Calculated properties

Q: What does binary-encounter-Bethe (BEB) theory on G0W0 levels//ωB97X-D3(BJ) give for gaseous HfCl4(SMe2) (name: tetrachloro(dimethyl sulfide)hafnium) (remark: not checked against measurements)?
A: The electron-impact TICS at 100 eV is 26.5 Å², the electron-impact TICS at 200 eV is 20.4 Å², the electron-impact TICS at 500 eV is 11.7 Å² and the electron-impact TICS at 1000 eV is 7.00 Å².

Q: What does binary-encounter-Bethe (BEB) theory on G0W0 levels//ωB97X-D3(BJ) give for gaseous BrNO (name: nitrosyl bromide) (remark: not checked against measurements)?
A: The electron-impact TICS at 100 eV is 7.21 Å², the electron-impact TICS at 200 eV is 5.73 Å², the electron-impact TICS at 500 eV is 3.38 Å² and the electron-impact TICS at 1000 eV is 2.06 Å².

Task: estimate the binary-encounter-Bethe (BEB) theory on G0W0 levels//ωB97X-D3(BJ) result for gaseous RhFCl2 (name: dichlorofluororhodium) (remark: not checked against measurements).
Answer: electron-impact TICS at 100 eV 12.7 Å², electron-impact TICS at 200 eV 10.5 Å², electron-impact TICS at 500 eV 6.39 Å² and electron-impact TICS at 1000 eV 3.92 Å²

Task: estimate the binary-encounter-Bethe (BEB) theory on G0W0 levels//ωB97X-D3(BJ) result for gaseous Al(OMe)3 (name: trimethoxoaluminium) (remark: not checked against measurements).
Answer: electron-impact TICS at 100 eV 16.7 Å², electron-impact TICS at 200 eV 13.7 Å², electron-impact TICS at 500 eV 8.21 Å² and electron-impact TICS at 1000 eV 5.02 Å²

Q: What does binary-encounter-Bethe (BEB) theory on G0W0 levels//ωB97X-D3(BJ) give for gaseous HfH2Cl2 (name: dichlorodihydridohafnium) (remark: not checked against measurements)?
A: The electron-impact TICS at 100 eV is 11.3 Å², the electron-impact TICS at 200 eV is 8.69 Å², the electron-impact TICS at 500 eV is 4.98 Å² and the electron-impact TICS at 1000 eV is 2.99 Å².

Q: What does binary-encounter-Bethe (BEB) theory on G0W0 levels//ωB97X-D3(BJ) give for gaseous ZrCl2(OMe)2 (name: dichlorodimethoxozirconium) (remark: not checked against measurements)?
A: The electron-impact TICS at 100 eV is 20.2 Å², the electron-impact TICS at 200 eV is 16.2 Å², the electron-impact TICS at 500 eV is 9.55 Å² and the electron-impact TICS at 1000 eV is 5.80 Å².

Q: What does binary-encounter-Bethe (BEB) theory on G0W0 levels//ωB97X-D3(BJ) give for gaseous ZnEt(OSiH3) (name: ethyl(siloxo)zinc) (remark: not checked against measurements)?
A: The electron-impact TICS at 100 eV is 14.2 Å², the electron-impact TICS at 200 eV is 11.8 Å², the electron-impact TICS at 500 eV is 7.38 Å² and the electron-impact TICS at 1000 eV is 4.63 Å².

Task: estimate the binary-encounter-Bethe (BEB) theory on G0W0 levels//ωB97X-D3(BJ) result for gaseous AsH2(OEt) (name: ethoxyarsine) (remark: not checked against measurements).
Answer: electron-impact TICS at 100 eV 11.9 Å², electron-impact TICS at 200 eV 9.32 Å², electron-impact TICS at 500 eV 5.43 Å² and electron-impact TICS at 1000 eV 3.28 Å²

Task: estimate the binary-encounter-Bethe (BEB) theory on G0W0 levels//ωB97X-D3(BJ) result for gaseous Cu(OAc)2 (name: bis(acetato)copper) (remark: not checked against measurements).
Answer: electron-impact TICS at 100 eV 18.2 Å², electron-impact TICS at 200 eV 16.0 Å², electron-impact TICS at 500 eV 10.4 Å² and electron-impact TICS at 1000 eV 6.57 Å²

Q: What does binary-encounter-Bethe (BEB) theory on G0W0 levels//ωB97X-D3(BJ) give for gaseous GaF2(NH2) (name: amidodifluorogallium) (remark: not checked against measurements)?
A: The electron-impact TICS at 100 eV is 7.66 Å², the electron-impact TICS at 200 eV is 6.94 Å², the electron-impact TICS at 500 eV is 4.66 Å² and the electron-impact TICS at 1000 eV is 3.02 Å².

Task: estimate the binary-encounter-Bethe (BEB) theory on G0W0 levels//ωB97X-D3(BJ) result for gaseous NbEtCl4 (name: tetrachloro(ethyl)niobium) (remark: not checked against measurements).
Answer: electron-impact TICS at 100 eV 23.4 Å², electron-impact TICS at 200 eV 18.1 Å², electron-impact TICS at 500 eV 10.4 Å² and electron-impact TICS at 1000 eV 6.26 Å²

Q: What does binary-encounter-Bethe (BEB) theory on G0W0 levels//ωB97X-D3(BJ) give for gaseous ZrF(OH)3 (name: fluorotrihydroxozirconium) (remark: not checked against measurements)?
A: The electron-impact TICS at 100 eV is 11.7 Å², the electron-impact TICS at 200 eV is 10.1 Å², the electron-impact TICS at 500 eV is 6.34 Å² and the electron-impact TICS at 1000 eV is 3.95 Å².

Task: estimate the binary-encounter-Bethe (BEB) theory on G0W0 levels//ωB97X-D3(BJ) result for gaseous BH2(OiPr) (name: isopropoxyborane) (remark: not checked against measurements).
Answer: electron-impact TICS at 100 eV 12.4 Å², electron-impact TICS at 200 eV 9.92 Å², electron-impact TICS at 500 eV 5.86 Å² and electron-impact TICS at 1000 eV 3.56 Å²

Task: estimate the binary-encounter-Bethe (BEB) theory on G0W0 levels//ωB97X-D3(BJ) result for gaseous SiF3(StBu) (name: (tert-butanethiolato)trifluorosilane) (remark: not checked against measurements).
Answer: electron-impact TICS at 100 eV 19.8 Å², electron-impact TICS at 200 eV 16.2 Å², electron-impact TICS at 500 eV 9.83 Å² and electron-impact TICS at 1000 eV 6.04 Å²

Task: estimate the binary-encounter-Bethe (BEB) theory on G0W0 levels//ωB97X-D3(BJ) result for gaseous SnMe3(OH) (name: hydroxotrimethyltin) (remark: not checked against measurements).
Answer: electron-impact TICS at 100 eV 15.2 Å², electron-impact TICS at 200 eV 11.9 Å², electron-impact TICS at 500 eV 6.91 Å² and electron-impact TICS at 1000 eV 4.16 Å²

Task: estimate the binary-encounter-Bethe (BEB) theory on G0W0 levels//ωB97X-D3(BJ) result for gaseous WO2(OMe)2 (name: dimethoxodioxotungsten) (remark: not checked against measurements).
Answer: electron-impact TICS at 100 eV 16.8 Å², electron-impact TICS at 200 eV 14.1 Å², electron-impact TICS at 500 eV 8.66 Å² and electron-impact TICS at 1000 eV 5.35 Å²

Q: What does binary-encounter-Bethe (BEB) theory on G0W0 levels//ωB97X-D3(BJ) give for gaseous SeO2Br (name: bromodioxoselenium) (remark: not checked against measurements)?
A: The electron-impact TICS at 100 eV is 10.1 Å², the electron-impact TICS at 200 eV is 8.17 Å², the electron-impact TICS at 500 eV is 4.86 Å² and the electron-impact TICS at 1000 eV is 2.96 Å².